crystal & space group & functional & compression modulus [GPa] \\
\hline
GaAlZn4O7 & No. 194 & MACE-MPA-0+D3(BJ) (machine-learned potential) & 161 \\